First-principles data

Compound  Space group  Case  Theory  WF [eV]
(100)-oriented PtAu₃In₂ surface  C2/m  6.3 Å film  HSE  4.37